Calculated properties

Ga4TeSe2S (R3m, #160), uniaxial [11-20] strain of -1.5%
functional: PBE+D3(BJ)
volume per atom: 24.7 Å³/atom

V2PbGe (Pmmm, #47)
functional: PET-OMat-S (machine-learned potential)
volume per atom: 17.4 Å³/atom